[r2SCAN] orthorhombic WCu5 (space group Cmmm, no. 65): ρ = 11.28 g/cm3, average nearest-neighbour interatomic distance = 2.509 angstrom, lattice constant a = 3.838 angstrom, b = 10.68 angstrom, unit cell dimension c = 3.601 angstrom, mean distance between the copper site and the 12 closest atoms = 2.591 angstrom
[PBEsol] cubic Mg2RuH6 (space group Fm-3m, no. 225): ρ = 3.649 g/cm3, average nearest-neighbour interatomic distance = 1.819 angstrom, lattice constant a = 6.569 angstrom, mean distance between the magnesium site and the 12 closest atoms = 2.323 angstrom
[r2SCAN] tetragonal Rh3Mg2In (space group P4/mmm, no. 123): ρ = 8.522 g/cm3, average nearest-neighbour interatomic distance = 2.702 angstrom, lattice constant a = 3.141 angstrom, unit cell dimension c = 9.323 angstrom, mean distance between the magnesium site and the 14 closest atoms = 2.880 angstrom
[r2SCAN] tetragonal Sr3Ga2O6 (space group I4/mmm, no. 139): ρ = 5.533 g/cm3, average nearest-neighbour interatomic distance = 2.074 angstrom, lattice constant a = 3.851 angstrom, unit cell dimension c = 20.17 angstrom, mean distance between the gallium site and the 5 closest atoms = 1.945 angstrom
[r2SCAN] cubic Mg6SnS8 (space group Fm-3m, no. 225): ρ = 3.041 g/cm3, average nearest-neighbour interatomic distance = 2.582 angstrom, lattice constant a = 10.44 angstrom, mean distance between the magnesium site and the 6 closest atoms = 2.611 angstrom
[r2SCAN] Ta6Cr2MoCo3 (space group Immm): ρ = 13.62 g/cm3, average nearest-neighbour interatomic distance = 2.658 angstrom, lattice constant a = 4.380 angstrom, b = 6.197 angstrom, unit cell dimension c = 13.14 angstrom, mean distance between the molybdenum site and the 8 closest atoms = 2.710 angstrom
[r2SCAN] TiIrAgAl6 (space group P4mm): ρ = 5.126 g/cm3, average nearest-neighbour interatomic distance = 2.578 angstrom, lattice constant a = 4.294 angstrom, unit cell dimension c = 8.958 angstrom, mean distance between the silver site and the 10 closest atoms = 2.712 angstrom
[rVV10] monoclinic Mg3Te2S (space group Cm, no. 8): ρ = 3.303 g/cm3, average nearest-neighbour interatomic distance = 2.618 angstrom, lattice constant a = 7.785 angstrom, b = 13.49 angstrom, unit cell dimension c = 7.363 angstrom, angle between the a and c axes of the conventional cell = 110.5 degrees